Calculated properties

| crystal | space group | system | method | remark | result |
|---|---|---|---|---|---|
| a-GaZnO (Ga:Zn = 1:2) | - | Zn atom (with a share of the trapped electrons; neighbours O at 1.95, 2.00 and 2.07 Å; nearest metal Ga at 2.41 Å; 4.01 Å from the defect) at interstitial H (charge -1; as a hydroxyl; nearest metals Zn at 2.2 Å, Zn at 2.4 Å, Zn at 2.4 Å, Zn at 2.5 Å and Zn at 2.6 Å) | HSE06 ΔSCF on r²SCAN geometries | not checked against measurements; a learned potential made the glass; metals trap two of the electrons, and in HSE06 such forms are almost never as stable as charge +1; includes a lasting rearrangement of the glass; without the cell's charged background, about 0.2 eV higher per unit of positive charge | Zn 2p binding energy relative to the average for zinc in the defect-free film -0.43 eV |
| reaction Zr(CH3O)(MeCp)2(CH3)* + H* → Zr(CH3O)(MeCp)(CH3)* + MeCpH* on Si-terminated ZrSi2(021) (axes c < a < b) | - | MeCpH: 1-methylcyclopentadiene | harmonic transition-state theory on RPBE//rev-vdW-DF2 | the path may rise further; only an estimate, as no saddle converged | log10(k_f/s⁻¹) at 200 °C, per site at unit coverages -10.1; log10(k_f/s⁻¹) at 300 °C, per site at unit coverages -6.0; log10(k_f/s⁻¹) at 400 °C, per site at unit coverages -3.1; lg(k_rev/s⁻¹) at 300 °C, site-normalised, unit coverages 0.1 |
| 4H-SiC(0001) with each top-layer Si atom saturated by one H | - | one impact of a neutral 25 eV Ar atom, 0° incidence (along the normal), aimed 0.1 Å from the top Si atom, passing an H 1.5 Å above the top at 0.10 Å and an Si at the top at 0.10 Å, slab temperature 0 K, at the time the force on the projectile peaks | RPBE on r²SCAN geometries | not checked against measurements; one trajectory, not a mean | potential energy change ΔE_pot from the resting slab and far-off projectile 8.31 eV |
| SiO2(101) (α-cristobalite, 4.9 single silanols/nm²) | - | band of the bend of OH bonded to Si (mixed with the Si-O stretch of OH bonded to Si; motion of the slab's own bonds; one mode per cell) at the reacting site before the step O-H* + Ru(EtCp)(dmpd) → O-Ru(dmpd)* + EtCpH (dmpd = 2,4-dimethylpentadienyl), cell area 1.6 nm² | GGA-PBEsol | such values missed their lab check in r2SCAN+rVV10 | harmonic frequency 991 cm-1 |
| zinc-blende GaSb | F-43m | vacancy of Ga, net spin 2 μB at charge -1 and 1 μB at charge -2 | DD-r²SCAN | the spin is unsure; depends on the cell's size; such values missed their lab check | ΔE_rel at q = -1, initial geometry q = -2 0.05 eV; S_HR in charge state -1, from the geometry of charge state -2 5.1; accepting-mode phonon energy ħΩ for charge state -1, along the -1/-2 configuration coordinate 9 meV; ΔE_rel at q = -2, initial geometry q = -1 0.07 eV; S_HR in charge state -2, from the geometry of charge state -1 6.2; accepting-mode phonon energy ħΩ for charge state -2, along the -1/-2 configuration coordinate 10 meV |
| hydroxylated α-Al2O3(0001) (15.3 bridging OH nm⁻²) | - | reaction O-H* + YCp3 → O-Y(C5H5)2* + CpH (first ligand exchange), 1.37 nm² supercell | transition-state theory on rev-vdW-DF2//r²SCAN+rVV10 | r2SCAN+rVV10 missed its lab check on barriers | log10(k/s⁻¹) from the adsorbed state at 100 °C 1.2; log10(k/s⁻¹) from the adsorbed state at 200 °C 3.6; log10(k/s⁻¹) from the adsorbed state at 300 °C 5.2; log10(k/s⁻¹) from the adsorbed state at 400 °C 6.3 |
| gaseous RhOCl | - | name: chlorooxorhodium | binary-encounter-Bethe (BEB) theory on G0W0 levels//ωB97X-D3(BJ) | not checked against measurements | σ_max (total electron-impact ionization) 10.5 Å²; electron energy at which the ionization cross section peaks 80 eV |
| monoclinic hafnium oxide | P2_1/c | Mg_Hf-Cu_i, charge -1, atom: Cu with 5 O at 2.04 to 2.16 Å, 1 Mg at 2.41 Å and 1 Hf at 2.70 Å, part of the defect | r²SCAN ΔSCF | such values missed their lab check, which had only other elements | Cu 2p XPS chemical shift vs. Cu on the Hf site (q = -3) 1.87 eV; initial-state component of the Cu 2p XPS chemical shift, referenced to copper substituting for hafnium in the -3 charge state 1.96 eV; Cu 2p XPS shift due to final-state effects (referenced to copper substituting for hafnium in the -3 charge state) -0.09 eV |
| two-step (AB) thermal ALD of Mo on single-crystal Mo(110), A = Mo(CO)6, B = NH3 | - | doses: 10 Pa for 2 s then 100 Pa for 10 s, with 5 s purges | a mean-field microkinetic model on RPBE//rev-vdW-DF2 (worse than guessing on published processes) | this model missed its lab check; the model has no sink for the precursor's carbon, so any that stays limits growth; saturation is unsure, as dense layers rebuild the surface; unlimited, CVD-like growth from an endless supply of gas, with solid C favoured; not yet steady | net Mo atom uptake per ALD cycle at 200 °C 580 atoms/nm²; net Mo atom uptake per ALD cycle at 300 °C 76 atoms/nm² |
| CHCCCHC adsorbed on the Ir(100) surface | - | - | rev-vdW-DF2 | this method missed its lab check | formation energy ΔE_f with respect to gaseous CH4 and H2 5.42 eV |
| wurtzite zinc oxide | - | Ga_Zn-V_Zn, μ_tot(q = 0) = 1 μB, μ_tot(q = -1) = 0 μB | r²SCAN | such values missed their lab check | ΔE_rel at q = 0, initial geometry q = -1 0.26 eV; S_HR in charge state 0, from the geometry of charge state -1 4.9; accepting-mode phonon energy ħΩ for charge state 0, along the 0/-1 configuration coordinate 26 meV; ΔE_rel at q = -1, initial geometry q = 0 0.28 eV; S_HR in charge state -1, from the geometry of charge state 0 5.4; accepting-mode phonon energy ħΩ for charge state -1, along the 0/-1 configuration coordinate 31 meV |
| the reaction Al(N(CH3)2)Cl2* → AlCl2* + N(CH3)2* on Al-terminated NiAl(100) | - | - | r²SCAN+rVV10//rev-vdW-DF2 | the same calculation in rev-vdW-DF2 missed its lab check | activation energy (E_a) relative to the adsorbed reactant state 1.02 eV; apparent activation energy relative to the gas-phase reactant -2.27 eV |
| otherwise H-covered Si(110) | - | band of the Si-Cl stretch of Cl bonded to Si (2 modes per cell) at the reacting site after the step SiH2Cl2(g) → SiH2Cl* + Cl* (at two bonded surface atoms (bare Si and bare Ge)), 1.3 nm² cell | rev-vdW-DF2 | not checked against measurements; the product may have lower forms | IR intensity per cell with the field normal to the surface 29 km/mol |
| HfC (hafnium carbide) | Fm-3m | manganese diffusing by the vacancy mechanism, substitutional on the C site, paired with a C vacancy, chemical potentials limited by the elemental phases or spontaneous vacancy formation, competing compounds neglected | r²SCAN | this method missed its lab check; diffusion in real samples may be far faster | E_a for diffusion, equilibrium c_v, Hf-rich 2.54 eV; E_a for diffusion, equilibrium c_v, C-rich 3.98 eV |
| GaN(10-10), with one F on each top Ga and one H on each top N | - | N atom (in C8H25HfN4; bonded to H, 2 C and Hf; donating an H bond to N) of reacted Hf(NMe2)4 (turned into C8H25HfN4 (with H from the slab, on F)), adsorption density 1.01 nm⁻² | PBEsol ΔSCF on r²SCAN+rVV10 geometries | not checked against measurements; other products may be lower | ΔE_B(N 1s) vs. N bonded to 2 C and 1 Hf in Hf(NMe2)4(g) 2.25 eV |
| rock-salt AlN co-doped with 4.17 at.% In and 4.17 at.% Y (cation basis) | - | zero stress, one Al44In2Y2N48 special quasirandom structure (SQS) | r²SCAN+rVV10 | - | average Bader charge per Al atom 2.54 e; average Bader charge per Y atom 1.97 e; average Bader charge per In atom 1.74 e; average Bader charge per N atom -2.48 e |
| alpha-quartz germanium dioxide | P3_121 | V_O-H_i, charge +1, C1 symmetry, local vibrational mode: the highest of 4, mainly a stretch of O-H | r²SCAN | - | fraction of the mode's kinetic energy localized on the defect's H atom 0.94; fractional contribution to the kinetic energy of the mode from one oxygen atom located 1.00 Å from the defect hydrogen 0.06; angle between the c axis and the displacement of the defect H atom 89 ° |
| ZnInGaO4 (indium gallium zinc oxide) | R3m | Au_In defect, ordered model, q = +2, n_def = 1×10²⁰ cm⁻³, without phonon-carrier scattering | PBEsol (partly with r²SCAN force constants) + T-matrix and Boltzmann transport | the same calculation in r2SCAN missed its lab check on dopants that give free carriers; the change in the bonds probably reaches beyond the atoms calculated; the real, disordered material conducts heat much less well | mean rate of pure mass-difference scattering of phonons by defects at 2 THz 20 ns⁻¹ |
| amorphous Ga2O3 | - | O atom (bonded to 3 Ga; 2.55 Å from the defect) at interstitial H (charge +1; as a hydroxyl; nearest metals Ga at 2.5 Å, Ga at 2.5 Å, Ga at 2.6 Å, Ga at 2.8 Å and Ga at 2.8 Å) | r²SCAN | such values missed their lab check; a learned potential made the glass | C_Q (e²qQ/h) of ¹⁷O 5.05 MHz; electric-field-gradient (EFG) asymmetry η 0.43 |
| (11-20) face of alpha-AlF3 | - | ligand transfer F* + SiHCl(CH3)2 → Cl* + SiHF(CH3)2, which hands Cl to a top Al atom (originally bonded to 5 F), 1.39 nm² surface cell | rev-vdW-DF2//r²SCAN+rVV10 | r2SCAN+rVV10 missed its lab check on barriers; a lower path may exist; a more strongly bound state lies off this path; the ligand ends on another atom | E_a,overall (largest rise from any state to a later one, incl. desorption) 0.81 eV |
| a single Pt adatom on W(110) under 1.5% of biaxial tension | - | - | r²SCAN+rVV10 | - | nearest-neighbour distance to W at the preferred adsorption site 2.52 angstrom; adatom height at the lowest-energy site, relative to the outermost atom of the clean surface 1.87 angstrom; Bader charge in the most favourable adsorption site -0.83 e; unsigned Hirshfeld spin moment of the adatom in its ground-state adsorption site 0.00 μB |
| wurtzite AlN | P63mc | Sc on Al's site next to a vacancy of Al, net spin 2 μB at charge -1 and 1 μB at charge -2 | HSE | such values missed their lab check | ΔE_rel at q = -1, initial geometry q = -2 0.71 eV; S_HR in charge state -1, from the geometry of charge state -2 12; accepting-mode phonon energy ħΩ for charge state -1, along the -1/-2 configuration coordinate 51 meV; ΔE_rel at q = -2, initial geometry q = -1 0.72 eV; S_HR in charge state -2, from the geometry of charge state -1 11; accepting-mode phonon energy ħΩ for charge state -2, along the -1/-2 configuration coordinate 54 meV |
| amorphous In-Ga oxide (In:Ga = 1:5) | - | Ga atom (bonded to 4 O; to 5 O without the defect; 2.19 Å from the defect) at an O vacancy with one H 2.8 Å away (charge -1; as H on metal; the missing O was bonded to 3 Ga; the metals nearest to the vacant site are Ga at 1.5 Å, Ga at 1.7 Å, Ga at 2.2 Å, Ga at 3.2 Å and Ga at 3.3 Å) | HSE06 on r²SCAN geometries | such values missed their lab check; a learned potential made the glass; metals trap two of the electrons, and in HSE06 such forms are almost never as stable as charge +1 | ⁷¹Ga NMR quadrupolar coupling parameter C_Q 24.0 MHz |
| gaseous AlMe2(vinyl) | - | name: dimethyl(vinyl)aluminium | binary-encounter-Bethe (BEB) theory on G0W0 levels//ωB97X-D3(BJ) | not checked against measurements | Maxwellian electron-impact ionization rate coefficient at T_e = 2 eV 4.1e-16 m³/s; Maxwellian electron-impact ionization rate coefficient at T_e = 3 eV 3.4e-15 m³/s; Maxwellian electron-impact ionization rate coefficient at T_e = 5 eV 2.2e-14 m³/s; Maxwellian electron-impact ionization rate coefficient at T_e = 10 eV 1.1e-13 m³/s |
| diamond-cubic Ge | Fd-3m | C on Ge's site next to N on Ge's site, at the measured lattice, charge 0, spin 1/2, about C3v symmetry, nucleus: Ge with 4 Ge at 2.44 to 2.47 Å, 3.54 Å from the atom with the most spin, mean of 3 alike | PBEsol on HSE06 geometries | the isotropic part lacks core polarization | isotropic ⁷³Ge hyperfine constant -9.77 MHz; ⁷³Ge dipolar hyperfine constant T (A∥ = a_iso + 2T) -2.02 MHz |
| CuAl2 | I4/mcm | free-standing 3.11 nm thick (110) film, 29 atomic layers, both faces Al-terminated and cut 1.35 Å above the next Al layer, with 4.9 N atoms/nm² adsorbed in an ordered layer on the top face, 300 K, current along [001], by projection on atomic spheres | r²SCAN | - | fraction of the ballistic conductance carried by layer 6 from the top (Al) 1.4 %; fraction of the ballistic conductance carried by layer 7 from the top (Cu) 7.3 %; fraction of the ballistic conductance carried by layer 8 from the top (Al) 1.6 %; fraction of the ballistic conductance carried by layer 9 from the top (Al) 3.3 %; fraction of the ballistic conductance carried by layer 10 from the top (Al) 1.5 %; fraction of the ballistic conductance carried by layer 11 from the top (Cu) 7.9 % |
| reaction SiH3Cl* → SiH2Cl* + H* on Si-terminated MnP-type RhSi(011) (axes b < a < c) precovered with 4.4 PF3 per nm² | - | surface cell area 1.58 nm² | optB88-vdW//rev-vdW-DF2 | the same calculation in rev-vdW-DF2 missed its lab check on clean surfaces' barriers; an adsorbed state may be short-lived | activation energy (E_a) relative to the adsorbed reactant state 0.28 eV |
| SiO2 on a 4H-SiC(11-20) substrate | - | Si atom (bonded to 3 C at 1.87 to 1.88 Å and 1 Si at 2.17 Å; bonded to the added Si; 1.9 Å into the 4H-SiC from the interface) at Si on C's site (charge 0; 3.7 Å into the 4H-SiC from the interface) in a stack | r²SCAN ΔSCF on HSE06 geometries | atoms' shifts narrowly missed their lab check; one small model of the interface; the frozen core made Si's shifts 12% too large in test molecules | Si 2p CLS vs. the mean BE inside defect-free 4H-SiC -0.71 eV |
| amorphous In-Zn oxide (In:Zn = 1:5) | - | O atom (bonded to 4 Zn; 2.39 Å from the defect) at interstitial H (charge -1; as H on metal; nearest metals Zn at 1.7 Å, Zn at 1.8 Å, Zn at 2.2 Å, Zn at 2.7 Å and Zn at 2.7 Å) | r²SCAN | not checked against measurements; a learned potential made the glass; usually not the lowest form at this charge; without the cell's charged background, about 0.2 eV higher per unit of positive charge; with the core hole its sign may differ | O 1s XPS binding energy shift (initial-state approximation) referenced to the mean of all O sites in the defect-free film -0.42 eV; ΔE_B(O 1s, initial state) with respect to the same site in the defect-free cell -0.50 eV |
| the aqueous conversion of [Fe(C3H2O4)2(H2O)2]²⁻ (octahedral, quintet, ligand bound by 4 carboxyl O) to [Fe(C3H2O4)2]²⁻ (tetrahedral, quintet, ligand bound by 4 carboxyl O) | - | balanced by liquid water; ligand, in any protonation state: malonate | r²SCAN-D4/SMD//B3LYP-D4 with no outer waters | not checked against measurements | ΔG⦵ at 25 °C 11.8 kJ/mol |
| interstitial oxygen in amorphous indium gallium zinc oxide (In:Ga:Zn = 3:1:1) | - | mean over sites, E_F = E_CBM, vs. ½O2 | HSE06 (relaxed in HSE06) | a learned potential made the glass; not checked against measurements, and a related check on crystals missed | defect formation energy, q = -2 -0.55 eV |
| pristine Pt(111) | - | surface Pt atom (bonded to 9 Pt, and to Co of the adsorbate; level with the adsorbate-free surface's top heavy atom) beside the adsorbed product of the step CCTBA → CO* + C11H10Co2O5* (CCTBA dissociates at its Co-C bond), adsorption density 0.94 nm⁻² | r²SCAN+rVV10 | the program warned about the relaxation's electronic state; the product may have lower forms | shortest Pt–Pt bond length 2.72 angstrom; maximum bond distance r_max(Pt–Pt) 2.99 angstrom; platinum–cobalt bond distance to the adsorbate 2.49 angstrom |